MnPdCu4 (F-43m), Mg substituting for Mn, 1 in 4 | r2SCAN meta-GGA | substitution energy E_sub: -0.4 eV